DFT results

[PBEsol] WCrO6 [P4/mmm], at 6 GPa: change in volume = -2.514 %
[PBE] GeSiO4 [P63, #173], under 9 GPa: change in volume = -14.28 %
[PBEsol] L10 PtFe [P4/mmm, #123], under 1.5 GPa: change in volume = -0.666 %
[PBE] Ni3Cu3Sn2 [R-3m, #166], under 15 GPa: change in volume = -8.543 %
[PBE] Sn5S2SeTe2 [I4mm, #107], under 1.5 GPa: change in volume = -3.803 %
[PBEsol] yttrium titanium oxysulfide [I4/mmm, #139], under 4 GPa: change in volume = -2.529 %
[PBE] MgZn2S2Se [P3m1], at 2 GPa: change in volume = -3.064 %
[PBEsol] ScNiO3 [P4mm, #99], under 6 GPa: change in volume = -4.074 %
[PBEsol] InBiS2 [P-6m2, #187], under 6 GPa: change in volume = -14.67 %
[PBE] Ba3SnTi2O9 [P4/mmm, #123], under 8 GPa: change in volume = -4.588 %
[PBEsol] CdHgSTe [R3m, #160], under 1.5 GPa: change in volume = -2.907 %
[PBE] Cu6SeS5 [P3m1, #156], under 1.5 GPa: change in volume = -1.885 %
[r²SCAN+D3(BJ)] B2NP [P3m1], at 6 GPa: change in volume = -7.914 %
[LDA] sodium yttrium tetrafluoride [R-3m, #166], under 5 GPa: change in volume = -6.576 %
[PBE] Li2BiNbO6 [R-3], at 2 GPa: change in volume = -1.615 %
[PBE] Li2NiCo3O8 [R3m, #160], under 4.5 GPa: change in volume = -3.045 %
[PBE] MoWO5 [I4mm], at 5 GPa: change in volume = -3.837 %
[PBE] Pb2TiSiO6 [P4/mmm, #123], under 7.5 GPa: change in volume = -3.673 %
[PBEsol] Ce2YScO6 [P3m1, #156], under 2 GPa: change in volume = -1.434 %
[PBE] LaTiO2S [P4/mmm, #123], under 2 GPa: change in volume = -1.501 %
[r²SCAN] Li2Mn3GaO8 [R-3m, #166], under 4 GPa: change in volume = -2.492 %
[PBE] Si3C2Sn [I-4m2, #119], under 20 GPa: change in volume = -14.58 %
[r²SCAN+D3(BJ)] niobium oxide trichloride [P42/mnm, #136], under 1.5 GPa: change in volume = -6.560 %
[PBEsol] CrFe4B2Si [I4/mcm], at 5 GPa: change in volume = -2.139 %